First-principles data

Compound & Space group & System & Method & Result \\
\hline
Cd3ZnSTe3 & R3m & (11-20) surface plane, 8.8 Å thin film & PBEsol & valence band maximum below the vacuum level 5.41 eV \\
V2CrS6 & C2/m & - & r²SCAN+D3(BJ) & mean atomic volume 18.0 Å3/atom \\